vanadium tungsten silicide VWSi4 (P4/mmm, tetragonal) / PBE / formation energy per atom -0.38 eV per atom